DFT results

1. SrPtSi(001) surface in #198, 6.5 Å film: WC vacuum work function 3.02 eV
2. NbW₂(100) surface in #69, 4.8 Å film: r2SCAN vacuum work function 3.89 eV